Simulation summary

Crystal & Symmetry & System & Method & Remark & Result \\
\hline
KNa2YSi6O15 & Imma & K vacancy & r²SCAN with HSE06 band edges & further charges may be stable & PL band width W(300 K) for electron capture by the 0 state 0.87 eV \\
Hf3TaN & Pm-3m & (110) surface, ending in 2 Hf over HfTaN & DFT (r2SCAN) & - & work function φ 3.25 eV \\
Mg2Pt3O8 & C2/m & self-trapped electron & DFT (r2SCAN) & - & polaron self-trapping energy 0.55 eV; trap level below the conduction band edge 1.51 eV; structural distortion energy ΔE$_{dist}$ 0.96 eV \\
monoclinic GeSeS & No. 14 & Al$_{\mathrm{Ge}}$ & r²SCAN+rVV10 with HSE06 band edges & further charges may be stable & acceptor ionization energy (0/1−) 0.77 eV; (0/1−) level's depth below the conduction band minimum 1.84 eV \\
tetragonal ordered Ta$_{0.2}$Nb$_{0.8}$Mo (001) & No. 123 & Mo-terminated, with Ta beneath & DFT (r2SCAN) & - & work function φ 3.80 eV \\
2H-tungsten diselenide & No. 194 & Cu$_{\mathrm{W}}$ & DD-RSH-CAM & - & E$_{ZPL}$ (electron capture, initial charge 0) 0.92 eV; relaxation energy E$_{rel}$ (electron capture, initial charge 0) 0.05 eV; luminescence band maximum for radiative capture of an electron by the defect with charge 0 0.86 eV; PL band width W(300 K) for electron capture by the 0 state 0.12 eV \\
tetragonal bismuth ferrite & - & - & r²SCAN+U & - & enthalpy of formation -1.52 eV per atom \\
Cu2ZnGeTe4 & I-4 & Ni on Zn's site, in the growth that favours it most & r²SCAN+rVV10 with HSE06 band edges & - & defect formation energy of the +1 charge state for E$_F$ at the valence band edge 0.69 eV; defect formation energy of the 0 charge state for E$_F$ at the valence band edge 0.41 eV; defect formation energy of the -1 charge state for E$_F$ at the valence band edge 0.95 eV; defect formation energy of the -2 charge state for E$_F$ at the valence band edge 1.94 eV \\